Relaxed structures from a DFT study of Re on Al's site in Al8SbAs7 (F-43m)

They can include metastable forms and reference structures, such as a clean host or a free molecule. Learned potentials proposed many of the starting structures, and made any amorphous part.

A periodic cell (Al31As28ReSb4, charge +4), relaxed in r2SCAN with forces of up to 0.15 eV/Å left:
64
Lattice="0 11.485 0 -11.485 0 0 0 0 11.485" pbc="T T T"
As -8.672 2.815 0.03
As -2.882 2.851 0.024
As -8.635 8.604 0.024
Sb -11.382 0.106 0.09
Al -4.327 1.416 1.438
Al -1.474 4.359 1.376
Al -10.07 7.159 1.438
Al -7.127 10.013 1.375
Al -4.22 7.267 1.504
Re -9.94 1.543 1.567
Al -7.2 4.286 1.589
Al -1.53 9.957 1.557
As -0.013 2.843 2.844
As -8.642 11.472 2.845
As -2.891 0.006 2.87
As -5.712 2.87 2.877
As -2.881 5.725 2.872
As -8.616 5.774 2.878
As -11.48 8.595 2.869
As -5.761 8.605 2.872
Al -7.22 1.555 4.263
Al -9.932 4.266 4.263
Al -4.315 4.321 4.328
Al -7.165 7.171 4.328
Al -1.515 7.242 4.257
Al -4.244 9.971 4.257
Al -1.486 1.373 4.364
Al -10.113 10 4.364
As -2.877 2.877 5.741
As -5.743 5.743 5.744
Sb -0.022 5.709 5.72
As -8.609 8.609 5.74
Sb -5.777 11.465 5.72
As -8.622 2.864 5.758
As -2.882 8.604 5.752
As -0.011 11.476 5.756
Al -10.062 1.425 7.155
Al -4.251 1.488 7.217
Al -1.507 4.249 7.241
Al -7.17 4.315 7.152
Al -9.998 7.236 7.217
Al -4.319 7.168 7.166
Al -7.237 9.979 7.24
Al -1.446 10.04 7.164
As -8.625 0.021 8.602
As -11.465 2.861 8.602
As -5.765 2.874 8.613
As -8.612 5.721 8.613
As -2.864 5.763 8.603
As -5.724 8.623 8.604
As -0.018 8.617 8.613
As -2.87 11.468 8.612
Al -1.541 1.553 9.922
Al -4.218 4.246 9.936
Al -7.24 7.268 9.936
Al -9.933 9.946 9.923
Al -7.118 1.363 10.009
Al -10.123 4.369 10.009
Al -1.432 7.173 10.041
Al -4.313 10.054 10.042
Sb -5.767 5.719 11.464
As -0.008 5.757 11.484
As -2.855 8.63 11.45
As -5.729 11.478 11.483

A periodic cell (Al31As28ReSb4, charge +2, atomic moments summing to 1.7 μB), relaxed in r2SCAN with forces of up to 0.19 eV/Å left:
64
Lattice="0 11.485 0 -11.485 0 0 0 0 11.485" pbc="T T T"
Sb -11.436 0.051 0.023
As -8.649 2.837 0.018
As -2.892 2.865 0.003
As -8.621 8.595 0.003
Al -4.322 1.425 1.43
Al -1.477 4.345 1.377
Al -10.061 7.164 1.43
Al -7.141 10.009 1.377
Al -7.217 4.269 1.532
Al -4.25 7.236 1.481
Al -1.512 9.975 1.536
Re -9.971 1.515 1.557
As -2.886 0.007 2.867
As -5.723 2.875 2.867
As -0.011 2.877 2.868
As -2.879 5.736 2.872
As -8.611 5.762 2.867
As -11.48 8.6 2.867
As -5.75 8.607 2.873
As -8.61 11.475 2.868
Al -1.508 7.236 4.248
Al -4.25 9.978 4.248
Al -1.478 1.387 4.349
Al -7.211 1.543 4.269
Al -9.943 4.275 4.269
Al -4.317 4.316 4.317
Al -7.17 7.17 4.317
Al -10.099 10.008 4.349
As -2.879 2.876 5.737
As -5.744 5.742 5.744
Sb -0.015 5.741 5.737
As -8.611 8.607 5.737
As -2.877 8.609 5.747
Sb -5.745 11.471 5.737
As -0.007 11.479 5.749
As -8.616 2.87 5.759
Al -10.06 1.426 7.163
Al -4.256 1.496 7.238
Al -7.172 4.314 7.173
Al -1.507 4.254 7.232
Al -9.99 7.23 7.238
Al -4.316 7.17 7.171
Al -7.233 9.979 7.232
Al -1.442 10.044 7.168
As -8.615 0.008 8.593
As -11.478 2.871 8.593
As -5.759 2.872 8.614
As -8.614 5.727 8.614
As -2.874 5.751 8.61
As -5.735 8.612 8.61
As -0.015 8.622 8.619
As -2.864 11.471 8.619
Al -7.148 1.382 10.02
Al -1.521 1.549 9.957
Al -10.104 4.338 10.021
Al -4.255 4.252 9.974
Al -7.233 7.231 9.974
Al -1.441 7.175 10.046
Al -9.937 9.965 9.957
Al -4.311 10.045 10.046
Sb -5.749 5.737 11.469
As -0.007 5.752 11.478
As -2.858 8.629 11.472
As -5.734 11.479 11.478

A periodic cell (Al31As28ReSb4), relaxed in r2SCAN with forces of up to 0.22 eV/Å left:
64
Lattice="0 11.485 0 -11.485 0 0 0 0 11.485" pbc="T T T"
Sb -11.47 0.016 0.009
As -8.64 2.847 0.014
Al -4.328 1.419 1.422
Al -1.453 4.302 1.411
Al -10.067 7.158 1.422
Al -7.184 10.034 1.41
Re -9.999 1.486 1.507
Al -7.237 4.248 1.489
Al -4.253 7.234 1.48
Al -1.504 9.983 1.491
As -8.635 0.01 2.857
As -11.475 2.851 2.856
As -5.742 2.868 2.863
As -8.618 5.744 2.862
As -2.882 5.732 2.864
As -5.755 8.604 2.864
As -0.006 8.599 2.859
As -2.887 11.48 2.86
Al -1.503 7.226 4.241
Al -4.26 9.983 4.241
Al -1.453 1.412 4.308
Al -7.239 1.501 4.251
Al -9.985 4.247 4.251
Al -4.321 4.302 4.303
Al -7.184 7.165 4.303
Al -10.074 10.033 4.308
As -8.619 2.867 5.749
As -2.879 2.868 5.727
As -5.752 5.734 5.735
Sb -0.009 5.741 5.74
As -8.618 8.607 5.726
As -2.881 8.606 5.737
Sb -5.745 11.477 5.74
As -0.013 11.473 5.737
Al -10.066 1.42 7.163
Al -4.255 1.492 7.231
Al -1.502 4.242 7.226
Al -7.183 4.304 7.17
Al -9.995 7.231 7.231
Al -4.32 7.166 7.165
Al -7.244 9.984 7.225
Al -1.443 10.044 7.166
As -5.756 2.866 8.606
As -0.005 2.864 8.598
As -8.62 5.73 8.606
As -2.881 5.739 8.604
As -5.747 8.606 8.604
As -0.017 8.608 8.608
As -8.622 11.481 8.597
As -2.879 11.469 8.608
Al -7.186 1.415 10.038
Al -1.507 1.498 9.981
Al -4.261 4.242 9.983
Al -10.071 4.301 10.037
Al -7.244 7.225 9.983
Al -1.442 7.164 10.045
Al -9.988 9.98 9.981
Al -4.322 10.044 10.046
As -2.89 2.861 11.479
Sb -5.744 5.742 11.474
As -0.011 5.733 11.471
As -8.625 8.596 11.479
As -2.871 8.614 11.465
As -5.753 11.476 11.47

A periodic cell (Al31As28ReSb4, atomic moments summing to 1.5 μB), relaxed in r2SCAN with forces of up to 0.21 eV/Å left:
64
Lattice="0 11.485 0 -11.485 0 0 0 0 11.485" pbc="T T T"
As -2.88 2.867 0.007
Sb -5.742 5.744 0
As -8.619 8.606 0.007
Sb -11.413 0.074 0.064
Al -4.324 1.425 1.432
Al -1.427 4.293 1.422
Al -10.061 7.162 1.432
Al -7.193 10.059 1.422
Re -9.885 1.602 1.497
Al -7.243 4.243 1.491
Al -4.245 7.241 1.488
Al -1.478 10.009 1.504
As -0.011 2.801 2.887
As -5.755 2.861 2.87
As -8.625 5.73 2.87
As -2.874 5.724 2.868
As -5.762 8.612 2.868
As -0.004 8.599 2.87
As -8.685 11.476 2.886
As -2.887 11.482 2.87
Al -1.506 7.227 4.247
Al -4.259 9.98 4.247
Al -1.469 1.409 4.336
Al -7.254 1.487 4.259
Al -9.998 4.232 4.259
Al -4.327 4.3 4.307
Al -7.186 7.159 4.306
Al -10.077 10.018 4.335
As -2.886 2.877 5.739
As -5.746 5.74 5.737
Sb -0.009 5.746 5.745
As -8.609 8.6 5.739
As -2.879 8.607 5.748
Sb -5.74 11.477 5.745
As -0.015 11.471 5.748
As -8.616 2.87 5.762
Al -10.065 1.421 7.168
Al -4.241 1.494 7.235
Al -7.174 4.312 7.173
Al -1.508 4.251 7.231
Al -9.992 7.245 7.235
Al -4.318 7.168 7.175
Al -7.235 9.978 7.231
Al -1.441 10.046 7.18
As -5.73 2.877 8.595
As -0.006 2.871 8.595
As -2.876 5.75 8.618
As -8.609 5.756 8.595
As -5.736 8.61 8.618
As -0.009 8.621 8.627
As -8.615 11.48 8.595
As -2.865 11.478 8.627
Al -7.148 1.412 9.997
Al -1.483 1.502 10.005
Al -4.252 4.248 9.993
Al -10.074 4.338 9.997
Al -7.237 7.234 9.993
Al -9.984 10.004 10.005
Al -1.437 7.173 10.058
Al -4.313 10.049 10.058
As -8.58 2.906 11.359
As -5.751 0 11.477
As -0.002 5.736 11.477
As -2.856 8.63 11.481

A periodic cell (Al31As28ReSb4, charge -2), relaxed in r2SCAN with forces of up to 0.10 eV/Å left:
64
Lattice="0 11.485 0 -11.485 0 0 0 0 11.485" pbc="T T T"
As -2.866 2.868 0.024
Sb -5.74 5.745 0.038
As -0.014 5.744 0.02
As -8.617 8.62 0.024
As -5.742 11.472 0.02
Sb -11.38 0.106 0.167
Re -9.753 1.732 1.296
Al -4.307 1.424 1.453
Al -1.39 4.257 1.488
Al -10.061 7.178 1.453
Al -4.233 7.253 1.5
Al -1.467 10.019 1.484
Al -7.228 10.095 1.487
Al -7.242 4.244 1.563
As -8.741 0.102 2.793
As -11.383 2.744 2.793
As -2.863 0 2.89
As -5.732 2.858 2.911
As -2.866 5.737 2.877
As -8.628 5.753 2.911
As -5.749 8.619 2.877
As -0.001 8.622 2.89
Al -7.292 1.46 4.226
Al -10.025 4.193 4.225
Al -1.397 1.467 4.287
Al -4.311 4.309 4.325
Al -7.176 7.175 4.325
Al -1.492 7.231 4.259
Al -4.254 9.993 4.259
Al -10.019 10.088 4.287
As -0.002 -0.001 5.74
As -2.857 2.889 5.739
As -8.596 8.629 5.739
Sb -5.747 0.011 5.752
As -8.614 2.872 5.76
Sb -11.474 5.739 5.753
As -5.746 5.739 5.761
As -2.873 8.613 5.764
Al -10.06 1.425 7.179
Al -4.22 1.507 7.231
Al -7.184 4.301 7.196
Al -4.314 7.171 7.197
Al -9.978 7.266 7.231
Al -1.424 10.061 7.187
Al -1.498 4.249 7.256
Al -7.237 9.987 7.256
As -5.727 2.86 8.606
As -0.014 2.86 8.623
As -2.88 5.743 8.643
As -8.626 5.758 8.606
As -5.743 8.605 8.643
As -0.002 8.622 8.63
As -8.626 11.471 8.623
As -2.863 11.483 8.629
Al -7.155 1.385 10.038
Al -4.262 4.233 10.022
Al -10.101 4.33 10.038
Al -7.253 7.223 10.022
Al -1.46 1.454 10.055
Al -1.43 7.173 10.072
Al -10.031 10.025 10.056
Al -4.313 10.056 10.072
As -8.432 3.053 11.277
As -2.857 8.628 11.476

A periodic cell (Al31As28ReSb4, charge -2, atomic moments summing to 0.9 μB), relaxed in r2SCAN with forces of up to 0.26 eV/Å left:
64
Lattice="0 11.485 0 -11.485 0 0 0 0 11.485" pbc="T T T"
Sb -5.763 5.723 0.041
Sb -11.406 0.08 0.074
Al -4.315 1.427 1.432
Al -10.06 7.172 1.432
Re -9.88 1.607 1.505
Al -7.304 4.183 1.517
Al -1.425 4.264 1.454
Al -4.244 7.242 1.487
Al -1.471 10.015 1.472
Al -7.222 10.062 1.455
As -8.674 0.023 2.89
As -11.463 2.812 2.89
As -5.735 2.86 2.874
As -2.87 5.735 2.865
As -8.626 5.752 2.874
As -5.751 8.616 2.865
As -0.006 8.61 2.864
As -2.876 11.48 2.864
Al -7.273 1.499 4.232
Al -9.986 4.213 4.231
Al -1.497 7.231 4.243
Al -4.255 9.989 4.243
Al -1.449 1.435 4.309
Al -4.314 4.297 4.297
Al -7.188 7.172 4.297
Al -10.051 10.037 4.309
Sb -5.743 0.007 5.743
As -2.882 2.879 5.733
Sb -11.479 5.743 5.743
As -5.749 5.737 5.735
As -8.607 8.604 5.732
As -2.877 8.609 5.741
As -0.015 11.471 5.742
As -8.61 2.875 5.763
Al -10.061 1.426 7.171
Al -4.237 1.503 7.239
Al -1.509 4.249 7.23
Al -7.184 4.302 7.184
Al -9.984 7.249 7.239
Al -4.315 7.171 7.176
Al -7.237 9.977 7.23
Al -1.445 10.042 7.182
As -5.73 2.878 8.601
As -0.013 2.868 8.595
As -2.881 5.747 8.619
As -8.608 5.756 8.601
As -5.74 8.605 8.62
As -0.013 8.614 8.62
As -8.618 11.473 8.595
As -2.872 11.473 8.62
Al -7.183 1.433 10.005
Al -1.475 1.471 10.006
Al -4.261 4.249 10.008
Al -10.053 4.303 10.005
Al -7.237 7.225 10.008
Al -10.015 10.011 10.006
Al -1.438 7.165 10.059
Al -4.321 10.049 10.059
As -8.573 2.913 11.371
As -5.766 0.001 11.478
As -2.873 2.862 11.48
As 0 5.72 11.478
As -8.624 8.613 11.48
As -2.865 8.622 11.47

A periodic cell (Al31As28ReSb4, charge -1, atomic moments summing to 0.6 μB), relaxed in r2SCAN with forces of up to 0.17 eV/Å left:
64
Lattice="0 11.485 0 -11.485 0 0 0 0 11.485" pbc="T T T"
Sb -11.437 0.05 0.059
Al -4.328 1.416 1.425
Re -9.919 1.567 1.449
Al -1.43 4.267 1.44
Al -10.069 7.158 1.425
Al -7.219 10.057 1.44
Al -7.235 4.251 1.477
Al -4.247 7.239 1.484
Al -1.485 10.001 1.478
As -8.701 0.018 2.857
As -11.469 2.786 2.857
As -5.756 2.86 2.866
As -8.627 5.73 2.866
As -2.882 5.724 2.861
As -5.762 8.604 2.861
As -0.011 8.6 2.865
As -2.886 11.475 2.865
Al -7.271 1.473 4.237
Al -10.013 4.216 4.238
Al -1.505 7.219 4.241
Al -4.268 9.981 4.241
Al -1.449 1.421 4.309
Al -4.327 4.294 4.302
Al -7.192 7.159 4.302
Al -10.065 10.037 4.309
As -8.622 2.864 5.749
As -2.885 2.87 5.733
As -5.755 5.731 5.733
Sb -0.005 5.739 5.74
As -8.616 8.602 5.733
As -2.884 8.602 5.739
Sb -5.748 11.481 5.74
As -0.02 11.466 5.739
Al -10.071 1.416 7.163
Al -4.248 1.492 7.228
Al -1.504 4.24 7.226
Al -7.187 4.3 7.17
Al -9.994 7.238 7.228
Al -4.324 7.162 7.168
Al -7.245 9.982 7.226
Al -1.445 10.041 7.173
As -5.744 2.865 8.594
As -0.01 2.861 8.599
As -8.621 5.742 8.594
As -2.88 5.739 8.609
As -5.747 8.606 8.61
As -0.017 8.605 8.613
As -8.625 11.476 8.599
As -2.881 11.47 8.613
Al -7.177 1.421 10.02
Al -1.489 1.474 10.001
Al -4.26 4.238 9.987
Al -10.065 4.309 10.02
Al -7.248 7.225 9.988
Al -10.013 9.998 10.001
Al -1.44 7.159 10.056
Al -4.326 10.046 10.056
As -8.573 2.913 11.399
As -2.887 2.858 11.479
As -0.011 5.721 11.476
Sb -5.735 5.751 11.478
As -8.628 8.6 11.479
As -2.868 8.618 11.468
As -5.765 11.475 11.476

A periodic cell (Al31As28ReSb4, charge -1, atomic moments summing to 2 μB), relaxed in r2SCAN with forces of up to 0.27 eV/Å left:
64
Lattice="0 11.485 0 -11.485 0 0 0 0 11.485" pbc="T T T"
As -2.877 2.862 0
As -8.624 8.61 -0.001
Sb -11.327 0.16 0.124
Sb -5.916 5.569 0.163
Al -4.323 1.42 1.425
Al -1.418 4.282 1.419
Al -10.066 7.164 1.425
Al -7.204 10.068 1.419
Re -9.703 1.783 1.535
Al -4.305 7.182 1.453
Al -1.454 10.031 1.451
Al -7.599 3.888 1.643
As -0.01 8.608 2.85
As -2.877 11.476 2.849
As -8.629 0.03 2.9
As -5.746 2.82 2.889
As -11.456 2.857 2.9
As -8.667 5.741 2.89
As -2.869 5.728 2.851
As -5.757 8.617 2.852
Al -1.504 7.232 4.235
Al -4.254 9.983 4.236
Al -1.443 1.424 4.29
Al -7.231 1.471 4.289
Al -10.015 4.255 4.289
Al -4.329 4.298 4.277
Al -7.188 7.157 4.277
Al -10.063 10.043 4.29
As -2.882 2.873 5.699
As -5.744 5.741 5.716
As -8.614 8.603 5.698
As -2.881 8.605 5.741
As -0.013 11.473 5.723
As -8.611 2.875 5.763
Sb -0.034 5.767 5.778
Sb -5.72 11.452 5.779
Al -10.065 1.421 7.151
Al -4.205 1.49 7.224
Al -7.173 4.312 7.161
Al -1.556 4.254 7.225
Al -4.324 7.163 7.172
Al -9.996 7.28 7.225
Al -7.233 9.929 7.225
Al -1.438 10.048 7.169
As -5.703 2.881 8.562
As -0.046 2.863 8.555
As -2.923 5.734 8.643
As -8.604 5.782 8.562
As -5.752 8.563 8.643
As -0.013 8.64 8.633
As -8.623 11.44 8.555
As -2.846 11.474 8.633
Al -7.121 1.369 9.902
Al -10.117 4.365 9.902
Al -1.452 1.476 10.03
Al -1.453 7.172 10.041
Al -10.01 10.034 10.029
Al -4.314 10.033 10.041
Al -4.32 4.264 10.057
Al -7.222 7.166 10.057
As -8.616 2.871 11.113
As -0.004 5.733 11.452
As -2.879 8.607 11.475
As -5.753 11.482 11.452

A periodic cell (Al31As28ReSb4, charge +1, atomic moments summing to 0.9 μB), relaxed in r2SCAN with forces of up to 0.23 eV/Å left:
64
Lattice="0 11.485 0 -11.485 0 0 0 0 11.485" pbc="T T T"
As -2.888 2.871 -0.001
As -8.615 8.6 -0.001
Al -4.321 1.429 1.425
Al -1.458 4.327 1.39
Al -10.059 7.168 1.425
Al -7.159 10.029 1.39
Re -9.975 1.512 1.523
Al -7.233 4.255 1.516
Al -4.249 7.237 1.48
Al -1.499 9.99 1.51
As -8.617 0.007 2.865
As -2.884 0.004 2.861
As -11.478 2.871 2.865
As -5.732 2.873 2.865
As -2.873 5.736 2.868
As -8.615 5.756 2.866
As -5.751 8.613 2.868
As 0 8.604 2.86
Al -1.5 7.234 4.245
Al -4.253 9.987 4.245
Al -1.464 1.408 4.321
Al -7.219 1.522 4.265
Al -9.966 4.269 4.266
Al -4.316 4.313 4.308
Al -7.175 7.172 4.309
Al -10.08 10.022 4.322
As -2.875 2.876 5.731
As -5.743 5.745 5.737
Sb -0.009 5.748 5.746
As -8.611 8.612 5.732
As -2.876 8.612 5.738
Sb -5.739 11.477 5.745
As -0.008 11.48 5.734
As -8.613 2.874 5.755
Al -10.062 1.426 7.159
Al -4.25 1.499 7.234
Al -7.171 4.315 7.17
Al -1.504 4.254 7.229
Al -9.988 7.237 7.235
Al -4.314 7.174 7.166
Al -7.235 9.984 7.23
Al -1.438 10.048 7.162
As -8.617 0.004 8.592
As -5.752 2.876 8.608
As 0.001 2.87 8.591
As -8.611 5.734 8.608
As -2.877 5.751 8.607
As -5.737 8.611 8.607
As -0.011 8.621 8.611
As -2.866 11.476 8.61
Al -7.156 1.395 10.02
Al -1.512 1.527 9.972
Al -10.093 4.331 10.02
Al -4.255 4.253 9.981
Al -7.235 7.232 9.98
Al -1.438 7.176 10.041
Al -9.96 9.975 9.972
Al -4.31 10.049 10.04
Sb -11.442 0.044 11.481
As -8.645 2.843 11.472
Sb -5.751 5.736 11.472
As -0.007 5.752 11.474
As -2.859 8.629 11.468
As -5.736 11.48 11.473

A periodic cell (Al31As28ReSb4, charge +1, atomic moments summing to 2.3 μB), relaxed in r2SCAN with forces of up to 0.21 eV/Å left:
64
Lattice="0 11.485 0 -11.485 0 0 0 0 11.485" pbc="T T T"
As -2.886 2.865 0.004
As -8.621 8.6 0.004
Sb -11.428 0.058 0.051
Al -4.323 1.423 1.431
Al -1.444 4.308 1.405
Al -10.063 7.163 1.431
Al -7.178 10.042 1.405
Re -9.901 1.585 1.523
Al -7.225 4.261 1.483
Al -4.245 7.242 1.483
Al -1.489 9.997 1.528
As -2.89 0 2.875
As -0.037 2.803 2.902
As -5.748 2.869 2.858
As -8.617 5.738 2.858
As -2.878 5.725 2.868
As -5.761 8.608 2.869
As -0.001 8.596 2.875
As -8.683 11.449 2.903
Al -1.512 7.228 4.248
Al -4.258 9.974 4.248
Al -7.242 1.514 4.252
Al -9.972 4.244 4.252
Al -4.327 4.304 4.308
Al -7.182 7.159 4.309
Al -1.486 1.388 4.366
Al -10.099 10.001 4.366
As -2.892 2.876 5.744
As -5.745 5.741 5.737
Sb -0.012 5.739 5.735
As -8.611 8.594 5.743
Sb -5.747 11.474 5.736
As -8.617 2.868 5.756
As -2.879 8.607 5.751
As -0.018 11.469 5.765
Al -10.063 1.424 7.166
Al -4.249 1.493 7.237
Al -7.172 4.314 7.168
Al -1.51 4.252 7.229
Al -9.993 7.237 7.237
Al -4.318 7.169 7.174
Al -7.234 9.976 7.229
Al -1.446 10.04 7.188
As -8.607 0.008 8.591
As -11.478 2.88 8.591
As -5.735 2.88 8.595
As -8.606 5.751 8.595
As -2.87 5.755 8.613
As -5.732 8.616 8.614
As -0.01 8.623 8.634
As -2.863 11.476 8.634
Al -7.136 1.412 9.998
Al -1.49 1.537 9.98
Al -4.249 4.254 9.979
Al -10.074 4.35 9.999
Al -7.232 7.237 9.98
Al -9.949 9.996 9.98
Al -1.438 7.173 10.061
Al -4.313 10.048 10.061
As -8.59 2.896 11.379
As -5.749 0 11.479
As -0.001 5.737 11.479
Sb -5.734 5.751 11.47
As -2.851 8.635 11.483

A periodic cell (Al31As28ReSb4, charge +3, atomic moments summing to 1.1 μB), relaxed in r2SCAN with forces of up to 0.16 eV/Å left:
64
Lattice="0 11.485 0 -11.485 0 0 0 0 11.485" pbc="T T T"
Sb -11.43 0.055 0.046
As -8.65 2.836 0.024
As -2.891 2.861 0.012
As -8.625 8.595 0.012
Al -4.326 1.421 1.432
Al -1.471 4.346 1.375
Al -10.064 7.16 1.432
Al -7.14 10.015 1.376
Al -4.228 7.258 1.49
Al -1.514 9.972 1.546
Re -9.964 1.523 1.557
Al -7.216 4.27 1.554
As -2.889 0.008 2.869
As -5.719 2.874 2.871
As -0.014 2.867 2.862
As -2.88 5.726 2.871
As -8.612 5.767 2.872
As -11.478 8.597 2.869
As -5.76 8.606 2.871
As -8.619 11.473 2.862
Al -1.512 7.245 4.247
Al -4.241 9.974 4.247
Al -7.217 1.548 4.262
Al -9.939 4.268 4.262
Al -4.319 4.316 4.322
Al -7.17 7.168 4.322
Al -1.477 1.382 4.353
Al -10.104 10.009 4.353
As -2.878 2.876 5.735
As -5.744 5.743 5.744
Sb -0.014 5.728 5.732
As -8.611 8.609 5.735
Sb -5.758 11.472 5.732
As -8.62 2.866 5.758
As -2.879 8.608 5.752
As -0.01 11.476 5.753
Al -10.062 1.424 7.161
Al -4.243 1.494 7.233
Al -1.507 4.249 7.235
Al -7.173 4.313 7.158
Al -9.992 7.243 7.233
Al -4.318 7.169 7.169
Al -7.237 9.979 7.235
Al -1.442 10.044 7.171
As -8.617 0.011 8.594
As -11.475 2.868 8.594
As -5.771 2.869 8.615
As -8.617 5.715 8.615
As -2.868 5.758 8.606
As -5.728 8.618 8.606
As -0.014 8.623 8.623
As -2.863 11.472 8.623
Al -1.521 1.55 9.948
Al -4.233 4.245 9.948
Al -7.241 7.253 9.949
Al -9.936 9.965 9.948
Al -7.144 1.371 10.022
Al -10.116 4.342 10.022
Al -1.437 7.176 10.047
Al -4.31 10.05 10.047
Sb -5.756 5.729 11.471
As -0.009 5.754 11.48
As -2.852 8.634 11.465
As -5.733 11.477 11.48

A periodic cell (Al31As28ReSb4, charge +4), relaxed in r2SCAN with forces of up to 0.14 eV/Å left:
64
Lattice="0 11.485 0 -11.485 0 0 0 0 11.485" pbc="T T T"
Sb -11.472 0.012 0
As -8.62 2.864 -0.001
Al -4.306 1.444 1.411
Al -1.403 4.304 1.416
Al -10.039 7.178 1.41
Al -7.179 10.081 1.416
Al -9.985 1.499 1.502
Al -7.248 4.236 1.483
Al -4.231 7.253 1.467
Al -1.475 10.008 1.468
As -2.885 5.727 2.833
As -5.757 8.599 2.832
As -2.842 0.008 2.859
As -5.732 2.879 2.867
As -0.007 2.872 2.869
As -8.605 5.752 2.867
As -11.475 8.641 2.86
As -8.613 11.476 2.869
Al -1.448 7.194 4.142
Al -4.291 10.036 4.142
Al -7.236 1.497 4.206
Al -9.987 4.248 4.207
Al -1.414 1.437 4.309
Al -4.259 4.278 4.277
Al -7.206 7.224 4.277
Al -10.047 10.07 4.309
As -8.607 2.876 5.739
As -2.88 2.855 5.734
As -8.628 8.604 5.734
As -0.007 11.477 5.734
As -5.713 5.771 5.768
Sb -0.006 5.758 5.757
Sb -5.726 11.479 5.757
As -2.973 8.512 5.883
Al -10.05 1.434 7.175
Al -4.232 1.505 7.247
Al -1.476 4.203 7.197
Al -7.203 4.281 7.231
Re -4.348 7.136 7.19
Al -9.979 7.252 7.247
Al -7.28 10.008 7.197
Al -1.37 10.114 7.259
As -8.605 0.008 8.614
As -2.868 0.015 8.619
As -5.765 2.842 8.616
As -11.476 2.879 8.615
As -8.642 5.719 8.617
As -2.902 5.803 8.575
As -11.469 8.616 8.619
As -5.68 8.582 8.575
Al -1.465 1.502 9.991
Al -4.277 4.207 9.999
Al -7.276 7.208 9.998
Al -9.981 10.019 9.991
Al -7.187 1.427 10.075
Al -10.057 4.297 10.075
Al -1.386 7.227 10.086
Al -4.257 10.098 10.086
As -5.742 0.001 11.48
As -2.847 2.878 11.475
As -11.483 5.742 11.48
Sb -5.746 5.739 11.482
As -8.605 8.638 11.475
As -2.867 8.617 11.473

A periodic cell (Al31As28ReSb4, charge +4, atomic moments summing to 1.6 μB), relaxed in r2SCAN with forces of up to 0.13 eV/Å left:
64
Lattice="0 11.485 0 -11.485 0 0 0 0 11.485" pbc="T T T"
As -2.864 2.883 0.001
Sb -5.759 5.726 0.005
As -8.601 8.62 0.001
Sb -0.002 11.482 -0.001
Al -4.308 1.433 1.42
Al -1.413 4.316 1.414
Al -10.051 7.176 1.42
Al -7.168 10.07 1.414
Al -9.964 1.52 1.502
Al -7.25 4.234 1.5
Al -4.234 7.249 1.473
Al -1.491 9.992 1.486
As -2.881 5.726 2.838
As -5.758 8.603 2.838
As -2.849 0.007 2.866
As -5.732 2.876 2.873
As -0.021 2.866 2.865
As -8.608 5.752 2.873
As -11.477 8.634 2.866
As -8.618 11.463 2.865
Al -7.245 1.51 4.211
Al -9.974 4.239 4.21
Al -1.468 7.204 4.159
Al -4.28 10.015 4.159
Al -1.418 1.418 4.312
Al -4.26 4.285 4.285
Al -7.199 7.224 4.285
Al -10.066 10.066 4.312
As -2.865 2.857 5.722
Sb 0.001 5.749 5.747
As -8.627 8.619 5.722
Sb -5.736 11.484 5.747
As -0.013 11.471 5.741
As -8.62 2.864 5.752
As -5.717 5.767 5.764
As -2.929 8.555 5.842
Al -10.067 1.416 7.172
Al -4.218 1.517 7.24
Al -1.476 4.208 7.196
Al -7.2 4.283 7.205
Re -4.331 7.152 7.198
Al -9.966 7.266 7.24
Al -7.276 10.008 7.196
Al -1.391 10.093 7.242
As -8.602 0.014 8.612
As -2.863 0.013 8.626
As -5.764 2.848 8.603
As -11.47 2.881 8.611
As -8.636 5.72 8.603
As -2.875 5.779 8.586
As -11.471 8.621 8.625
As -5.704 8.609 8.586
Al -1.478 1.532 9.988
Al -4.277 4.218 9.99
Al -7.266 7.207 9.989
Al -9.952 10.006 9.988
Al -7.177 1.425 10.066
Al -10.059 4.307 10.066
Al -1.394 7.225 10.087
Al -4.259 10.09 10.087
As -5.741 0.001 11.478
As -8.613 2.871 11.471
As -11.483 5.743 11.478
As -2.866 8.618 11.478

A periodic cell (Al31As28ReSb4, charge +2, atomic moments summing to 1.6 μB), relaxed in r2SCAN with forces of up to 0.13 eV/Å left:
64
Lattice="0 11.485 0 -11.485 0 0 0 0 11.485" pbc="T T T"
Sb -11.476 0.007 0.001
Sb -5.739 5.747 0.001
As -2.863 8.621 0.003
Al -4.299 1.432 1.429
Al -1.419 4.305 1.422
Al -10.052 7.185 1.429
Al -7.179 10.065 1.422
Al -9.985 1.498 1.492
Al -7.236 4.248 1.484
Al -4.246 7.238 1.48
Al -1.48 10.004 1.488
As -2.87 5.738 2.843
As -5.746 8.614 2.843
As -5.739 2.878 2.868
As -0.001 2.873 2.866
As -8.606 5.745 2.868
As -0.002 8.626 2.873
As -8.611 11.483 2.866
As -2.857 11.482 2.873
Al -7.236 1.494 4.236
Al -9.989 4.248 4.236
Al -1.471 7.189 4.208
Al -4.295 10.013 4.208
Al -1.419 1.427 4.3
Al -4.256 4.286 4.276
Al -7.198 7.228 4.276
Al -10.057 10.065 4.3
Sb -5.737 0.01 5.738
As -8.607 2.877 5.736
As -2.872 2.852 5.727
Sb -11.474 5.748 5.738
As -8.632 8.612 5.727
As -0.008 11.476 5.735
As -5.716 5.768 5.752
As -2.927 8.557 5.811
Al -10.054 1.43 7.163
Al -4.248 1.492 7.232
Al -1.465 4.215 7.176
Al -7.2 4.284 7.213
Al -9.991 7.236 7.233
Re -4.325 7.159 7.194
Al -7.269 10.018 7.177
Al -1.402 10.082 7.232
As -8.607 0.006 8.615
As -2.863 0.016 8.614
As -11.478 2.877 8.615
As -5.747 2.857 8.606
As -8.627 5.737 8.606
As -2.879 5.774 8.583
As -11.468 8.62 8.613
As -5.709 8.605 8.583
Al -1.478 1.498 9.996
Al -4.289 4.22 10.008
Al -7.265 7.195 10.007
Al -9.985 10.006 9.996
Al -7.177 1.434 10.058
Al -10.05 4.306 10.058
Al -1.395 7.232 10.079
Al -4.252 10.088 10.079
As -5.743 0.001 11.478
As -8.611 2.873 11.478
As -2.86 2.877 11.478
As -11.483 5.741 11.478
As -8.606 8.624 11.478
